DFT results

| formula | space group | case | functional | result | experimental value |
|---|---|---|---|---|---|
| CsSbO3 | R-3 | - | HSE06 | calculated least direct gap 4.59 eV; calculated band gap with spin-orbit coupling 4.39 eV | - |
| tetragonal GaB26As27 | I-4m2, tetragonal | - | r2SCAN | bulk modulus 137 GPa | - |
| monoclinic Ca2La4CoGe5 | P21/m, monoclinic | - | r2SCAN | largest atomic moment 1.54 μB; magnetisation 0.00 T; size of the spin polarisation at Fermi level 0.00 %; lead of parallel spins over the best other order -5 meV per magnetic atom | - |
| LiCuAl | P-3m1 | - | r2SCAN | shear modulus 41 GPa; Young's modulus 105 GPa | - |
| cubic Zn16SiTe15 | I-43m, cubic | - | r²SCANh | magnetic moment 0.00 μB per atom | - |
| tetragonal NaRhSi | P4/nmm, tetragonal | - | r2SCAN | formation energy -0.60 eV per atom | - |
| tetragonal chromic arsenate (CrAsO4) | I41md, tetragonal | - | HSE06 | largest atomic moment 2.38 μB; magnetisation 0.00 T; lead of parallel spins over the best other order -12 meV per magnetic atom | - |
| orthorhombic NiPt2P6 | Pnnm, orthorhombic | - | r2SCAN | density 7.63 g/cm³; cohesive energy 4.66 eV/atom; states at Fermi level 0.06 per eV per atom | - |
| rhombohedral ScZrN2 | R-3m, rhombohedral | - | r2SCAN | shear modulus 174 GPa; Young's modulus 419 GPa | - |
| tetragonal Bi2NiO4 | P4/ncc, tetragonal | - | r2SCAN | bulk modulus 71 GPa | - |
| orthorhombic ZrSn3O8 | Pmn21, orthorhombic | - | r2SCAN | magnetic moment 0.00 μB per atom | - |
| monoclinic MgBe2S3 | Cc, monoclinic | - | HSE06 | calculated band gap 4.09 eV | - |
| Ti2Al5Ge | P-4m2 | (112) surface | r2SCAN | work function 4.20 eV | - |
| trigonal Pd2ScTe4 | P-3m1, trigonal | - | r²SCAN+rVV10 | calculated band gap 0.00 eV | - |
| cubic AgAl5Se4S4 | F-43m, cubic | - | HSE06 | volume 20.1 Å³ per atom | - |
| GeO2 | Pbca | - | G0W0 from r²SCAN | calculated band gap by G0W0 4.93 eV | GeO2 (amorphous): optical gap 5.63 eV |
| trigonal PdTi8As4Te8 | P3m1, trigonal | - | r2SCAN | volume 23.5 Å³ per atom | - |
| tetragonal Na2CdGeO4 | I-42m, tetragonal | face: (0 0 1) | r²SCAN, with faces that a learned potential relaxed and DFT didn't | formation energy of a 5 nm particle, from slabs that a learned potential relaxed and DFT didn't -1.635 eV per atom | - |
| monoclinic GdBi17Sb6Se36 | Pm, monoclinic | - | r²SCAN+rVV10 | shear modulus 11 GPa; Young's modulus 30 GPa | - |
| triclinic LiAgMgZn3Al2O8 | P1, triclinic | - | the study of doping limits (r²SCAN, against HSE06's band edges) | p-type doping limit above the valence-band top 1.19 eV; n-type doping limit below the conduction-band bottom 1.28 eV; lower doping limit 1.19 eV | - |
| orthorhombic ordered K0.5Na0.5BaB6Se | C2221, orthorhombic | - | HSE06 | calculated band gap 0.97 eV | - |
| tetragonal Tl2Mg5Te8 | I-4m2, tetragonal | - | r²SCAN+rVV10 | bulk modulus 30 GPa | - |
| Sr3Pd15Bi2 | P4/mmm | - | r2SCAN | bulk modulus 107 GPa | - |
| monoclinic hafnium molybdate | C2/c, monoclinic | - | r2SCAN | volume 12.9 Å³ per atom | - |
| tetragonal BaPbSeBrF | P4/nmm, tetragonal | - | optB86b-vdW | formation energy -2.13 eV per atom | - |
| NiAs-type lanthanum monoiodide | - | - | r²SCAN+rVV10 | shear modulus 34 GPa; Young's modulus 82 GPa | - |
| tetragonal CsBa2Sr2Ca2H5S4 | I4/mmm, tetragonal | - | HSE06 | calculated least direct gap 3.54 eV | - |
| monoclinic LiHgZn7GaSe2S8 | P21, monoclinic | - | r²SCAN+rVV10 | magnetic moment 0.00 μB per atom | - |
| hexagonal ScMo3N6 | P63/mcm, hexagonal | - | r2SCAN | volume 10.2 Å³ per atom | - |
| orthorhombic Ga5AlSb5As | Pmm2, orthorhombic | - | r²SCAN+rVV10 | calculated band gap 0.51 eV | - |
| monoclinic Li2Ag4Be3Ge3S12 | Pc, monoclinic | Ga substitutional on Ge (Ga_Ge) | the study of a defect (r²SCAN, against HSE06's band edges, with one trapped carrier's self-interaction removed) | defect's formation energy in mid-gap, under the growth that favours it 0.05 eV | - |
| (001) orthorhombic BaCa2Ru2O7 surface | Cmc21, orthorhombic | - | r²SCAN+rVV10 | surface energy 1.35 J/m² | - |